Task: estimate the r²SCAN+D3(BJ) result for LiSe [Immm].
Answer: electronic density of states near the Fermi level (within about 0.2 eV) 0.267 states/eV per atom and average vF 8.457 10⁵ m/s